First-principles data

At the DFT-LDA level, a bilayer of GaSe-type In2SSe (Se-In-In-S from the bottom) on InSe in AbbA BaaB stacking (sites lettered from the bottom, anions in capitals, strained to a common lattice) (remark: not checked against measurements) shows an interlayer spacing between the facing atomic planes of 2.958 Å, an electrostatic potential step (vacuum above minus below) of -200.0 mV, an interlayer shear mode of rigid layers of 12.7 cm-1 and an interlayer breathing mode of rigid layers of 26.1 cm-1.

According to HSE06 ΔSCF on r²SCAN geometries, an O atom (of a hydroxyl; neighbours Ga at 1.91 Å (which has 5 O), In at 2.18 Å (5 O); H at 0.973 Å; 0.97 Å from the defect) at interstitial H (charge -1; as a hydroxyl; nearest metals Ga at 2.4 Å, In at 2.8 Å, In at 2.8 Å, Ga at 2.9 Å and Zn at 2.9 Å) in amorphous InGaZnO4 of low density (5.53 g/cm³) (remark: a learned potential made the glass; it may ionize in a larger cell; metals trap two of the electrons, and in HSE06 such forms are almost never as stable as charge +1; includes a lasting rearrangement of the glass; without the cell's charged background, about 0.2 eV higher per unit of positive charge) has a core-level O 1s binding-energy shift (relative to its element's mean in the defect-free film) of 0.86 eV.

According to DFT (PBEsol), polar orthorhombic (Pca21) ZrO2 with Ba on 3.12% of the cation sites and compensating vacancies on 1.56% of the O sites ((111) film at -1% biaxial strain, one quasi-random Zr31BaO63 cell, uniform polarization reversal with oxygen crossing the cation planes, through Pbcm) (remark: not checked against measurements) has a switching barrier of 123.2 meV per formula unit, an energy of the reversed state relative to the start, with the dopants left in place of -2.3 meV per formula unit and a spontaneous polarization (half the charge switched along c) of 62.2 μC/cm².

At the LAK on r²SCAN geometries level, SiGe (space group F-43m) doped with 7.3×10²⁰ cm⁻³ Tl occupying 3.12% of the Ge sublattice (ordered alloy, periodic array of neutral dopants, at the undoped r2SCAN lattice, no spin-orbit coupling) (remark: not checked against measurements) shows a number of free holes per dopant of 1.

According to ωB97X-D3(BJ), the gas-phase reaction SiCl(CH3)3 + Si(CH3)(OSiH3)3 → Si(CH3)4 + SiCl(OSiH3)3 (second reactant: a molecular model of a methyl; surface modeled: a low-k organosilicate) has a Si-Cl distance (reacting bond in the first reactant) of 2.08 Å, a Si-Cl Mayer bond order (reacting bond in the first reactant) of 1.09, a Hirshfeld charge on the Si in the first reactant of 0.39 e, a Si-C distance (reacting bond in the second reactant) of 1.84 Å, a Si-C Mayer bond order (reacting bond in the second reactant) of 1.22 and a Hirshfeld charge on the Si at the reaction site in the second reactant of 0.57 e.

At the ωB97M-V without VV10//ωB97X-D3(BJ) level, gaseous TiCpH3 (name: (cyclopentadienyl)trihydridotitanium) shows a dipole moment of 2.21 D.

According to LAK ΔSCF on r²SCAN geometries, an N atom (bonded to 6 Ti at 2.10 to 2.12 Å; 4.2 Å into the electrode from the electrode's outer plane) in a stack of monoclinic HfO₂(010) sandwiched between TiN(001) electrodes (remark: atoms' shifts narrowly missed their lab check; one small model of the interface; the stack has a lower, rebuilt form) has a core-level N 1s binding energy (from the Fermi level, calibrated to one measured line) of 396.97 eV and a core-level N 1s binding-energy shift (relative to the mean line inside the electrode) of 0.00 eV.

At the r2SCAN meta-GGA level, N at the O position in β-Ga₂O₃ (on the O site with 3 Ga neighbours at a mean 1.91 Å, net spin 1 μB at charge +2 and 0 μB at charge +1, in a metastable form at charge +1) (remark: the host also self-traps holes; such energies were too low in their lab check) shows a vertical photoionization energy (hole release from charge +2) of 2.74 eV.

At the a collision-limit estimate on ωB97M-V//PBE0-D3(BJ) level, the gas-phase reaction [Sc(OiPr)3]2 → 2 Sc(OiPr)3 (remark: not checked against measurements) shows a log10 of an upper bound on the high-pressure rate constant in s⁻¹ (200 °C) of -8.5, a log10 of an upper bound on the high-pressure rate constant in s⁻¹ (300 °C) of -3.0 and a log10 of an upper bound on the high-pressure rate constant in s⁻¹ (400 °C) of 0.9.

At the RPBE level, L11 PtCu [R-3m] shows a lattice constant a of 2.7568 Å and a lattice constant c of 13.0728 Å. In the lab, PtCu (R-3m) shows a = 2.7, c = 12.9 Å (L1_1 (rhombohedral, ordered)).

According to r²SCAN+rVV10//rev-vdW-DF2, CH₂N adsorbed on CoSi(100) exposing both Co and Si atoms (remark: the same calculation in rev-vdW-DF2 missed its lab check; the slab's lower magnetic state isn't used) has a formation energy (against CH4(g), NH3(g) and H2(g)) of 1.36 eV.

At the ωB97M-V without VV10//ωB97X-D3(BJ) level, gaseous CF2ICF2I (name: tetrafluoro-1,2-diiodoethane) shows a dipole moment of 0.00 D.

At the HSE06 hybrid DFT level, the N_O defect in a-Ga-Zn-O (Ga/Zn = 5/1) (at an O site originally bonded to Ga at 1.80 Å, Ga at 1.83 Å, Zn at 2.03 Å) (remark: a learned potential made the glass; not checked against measurements, and a related check on crystals missed; a single hole may be bound too weakly; one site in one model) shows a transition level below conduction band (+1/0) of 1.40 eV, a transition level below conduction band (0/-1) of 1.52 eV, a transition level above valence band (+1/0) of 2.10 eV and a transition level above valence band (0/-1) of 1.98 eV.

According to a collision-limit estimate on CCSD(T)//PBE0-D3(BJ), the gas-phase reaction BCl2Br → BCl2 + Br (remark: not checked against measurements) has a log10 of an upper bound on the high-pressure rate constant in s⁻¹ (200 °C) of -28.9, a log10 of an upper bound on the high-pressure rate constant in s⁻¹ (300 °C) of -20.9 and a log10 of an upper bound on the high-pressure rate constant in s⁻¹ (400 °C) of -15.4.

At the PBEsol on r²SCAN+rVV10 geometries level, a vacuum-separated Hf₀.₅Zr₀.₅O₂ (101) slab containing 8 cation planes and constructed from the non-centrosymmetric orthorhombic structure (space group Pca2_1) (polar axis c, Hf and Zr in alternate planes, with 1 × (O replaced by 2 F) on each face per 37 Å² cell) (remark: not checked against measurements; includes the effect of the field from its faces' net charge; it may have no barrier to the lower form; only metastable) shows an excess energy per surface area (mean of both faces, relative to the crystal and free HF and H2O at 0 K) of 0.512 J/m², an energy relative to the bulk monoclinic (P21/c) phase and free HF and H2O at 0 K of 202.2 meV per cation and an energy change from the bare film (per O replaced by 2 F, taking up HF and giving off H2O, negative if favorable) of -3.031 eV.

According to PBEsol + Boltzmann transport with a constant mean free path, C15 Laves phase BaPd₂ [Fd3̄m] (r2SCAN structure) (remark: the same calculation in r2SCAN missed its lab check; the mean Hall coefficient's sign depends on the scattering that is assumed) has an ordinary weak-field Hall coefficient at 295 K (negative if electron-like) of -35.6 ×10⁻¹⁰ m³/C.